First-principles data

* Ba1 O6 Sn1 Sr1 Ti1 [Pmmm]: PBE (remark: doubtful: the cell and its end members may not have kept one structure) energy of mixing from Ba2TiSnO6 and Sr2TiSnO6 in the P4/mmm structure 3.010 meV/atom